| Crystal | Case | Functional | Remark | Log10 of the reaction probability per collision (250 °C) |
|---|---|---|---|---|
| pristine TiN(100) | reaction Ru(EtCp)2 → C14H17Ru* + H* (by C-H scission, on the surface's metal atoms; Ru(EtCp)2 = bis(ethylcyclopentadienyl)ruthenium) at a full inhibitor layer of butanethiol (bound by BuSH → C4H9S* + ½ H2; 5.6 per nm²), 10 Pa gas pressure, 1.78 nm² cell | transition-state theory on r2SCAN+rVV10 | not checked against measurements; from a constrained structure, not a true saddle; the inhibitors move aside, over an unknown barrier; the reference layer relaxed to a lower form; with estimated vibrations | -40.5 |